Computed values

Calculations on S-site Se (3-fold site) in stibnite Sb2S3 [No. 62] (1-in-24 replacement) with rVV10 yield a substitutional energy of 0.27 eV.
With DFT (r2SCAN), we obtain for Hf substituting for Zr in Mg2ZrPt3 [P4/mmm] (1 in 4) (remark: doubtful) a substitutional energy of -0.06 eV.
With DFT (r2SCAN), we obtain for Bi substituting for Te (next to 4 Pb and 2 Sn) in Pb3SnSe2Te2 [P1] (1 in 8) (remark: doubtful: it includes the strain energy of another functional's geometry) a substitutional energy of 1.53 eV.
Calculations on Al-site Sb in 2H-AlN (1-in-36 replacement) with DFT (r2SCAN) yield a substitutional energy of 7.31 eV.
Calculations on Zr-site Ta (next to 6 Se) in Zr2TiS2Se4 [No. 156] (1-in-8 replacement) with r2SCAN+SOC (remark: doubtful: it includes the strain energy of another functional's geometry) yield a substitutional energy of 1.96 eV.
Calculations on C-site N (5-fold site) in Mg2C3 [No. 12] (1-in-36 replacement) with PET-OMAD-S+D3(BJ) (machine-learned potential) yield a substitutional energy of -1.84 eV.
With r2SCAN+SOC, we obtain for In-site Au in chalcopyrite AgInTe2 (1-in-8 replacement) (remark: doubtful: it includes the strain energy of another functional's geometry) a substitutional energy of 1.76 eV.
Calculations on In-site Bi (site 4 of 5) in In5Ga2Te5Se2 [No. 8] (1-in-15 replacement) with DFT (PBEsol) yield a substitutional energy of 0.35 eV.
Calculations on B-site Ga in Hf2Ru6B [No. 225] (1-in-4 replacement) with DFT (PBEsol) yield a substitutional energy of 3.22 eV.
With DFT (LDA), we obtain for In-site Ge (site 1 of 4) in In4Al3P6As [No. 160] (1-in-12 replacement) (remark: doubtful: it includes the strain energy of another functional's geometry) a substitutional energy of 1.17 eV.
Calculations on Hf-site Ag in HfNi2Si2 [No. 139] (1-in-5 replacement) with hybrid DFT (HSE06) (remark: doubtful: it includes the strain energy of another functional's geometry) yield a substitutional energy of 3.75 eV.
Calculations on Si substituting for In (site 2 of 3) in In3Al3P5As [P1] (1 in 6) with TM (remark: doubtful: it includes the strain energy of another functional's geometry) yield a substitutional energy of 0.93 eV.
Calculations on Mg-site In in MgScZr2C [No. 123] (1-in-8 replacement) with DFT (LDA) (remark: doubtful: it includes the strain energy of another functional's geometry) yield a substitutional energy of -1.71 eV.
Calculations on Se-site Bi (next to 4 Cu) in Cu4TeSe5 [No. 59] (1-in-20 replacement) with vdW-DF3-opt2 (remark: doubtful: it includes the strain energy of another functional's geometry) yield a substitutional energy of 0.96 eV.
Calculations on B-site As in w-BN [No. 186] (1-in-36 replacement) with hybrid DFT (HSE06) (remark: doubtful: this method may have relaxed the cell to another structure than the given one) yield a substitutional energy of 12.51 eV.
With hybrid DFT (HSE06), we obtain for Ga-site Zn (site 3 of 3) in Ga5Al2As7 [No. 44] (1-in-10 replacement) (remark: doubtful: it includes the strain energy of another functional's geometry) a substitutional energy of 1.16 eV.
Calculations on Ti substituting for Sc in Sc2Rh5B2Ge [P4/mbm] (1 in 8) with DFT (r2SCAN) yield a substitutional energy of 0.96 eV.
With DFT (r2SCAN), we obtain for Sn-site In in Pd2CuSn [No. 123] (1-in-8 replacement) a substitutional energy of -0.35 eV.
Calculations on In-site Ga (11-fold site) in Au7In6Sn2 [No. 146] (1-in-12 replacement) with DFT (PBEsol) yield a substitutional energy of -0.14 eV.
With AM05, we obtain for Be substituting for Al in Pt3Al [Pm-3m] (1 in 8) (remark: doubtful: it includes the strain energy of another functional's geometry) a substitutional energy of 1.80 eV.
With r2SCAN+SOC, we obtain for Mg-site Ca in MgHf2Zr [No. 99] (1-in-9 replacement) (remark: doubtful: it includes the strain energy of another functional's geometry) a substitutional energy of 0.95 eV.
With r2SCAN+rVV10, we obtain for Mg-site Cd (site 1 of 2) in Mg3HfAu4 [No. 123] (1-in-12 replacement) a substitutional energy of 0.71 eV.
With r2SCAN+D3(BJ)-ATM, we obtain for Rh-site Ag (site 1 of 3) in La2Rh4Ge3Si [No. 115] (1-in-16 replacement) a substitutional energy of 1.73 eV.
With AM05, we obtain for Co-site Bi in CoSn2 [No. 140] (1-in-8 replacement) (remark: doubtful: it includes the strain energy of another functional's geometry) a substitutional energy of 3.22 eV.